DFT results

Crystal, Symmetry, Method, Result, lab value
NaCl-type BaO, -, G0W0 with spin-orbit coupling, calculated band gap 3.81 eV, "band gap = 3.8 eV (cubic, 300 K)"
ordered ZnSn0.5Si0.5P2(121) slab, "I-4, no. 82", r²SCAN, surface energy 0.94 J/m², -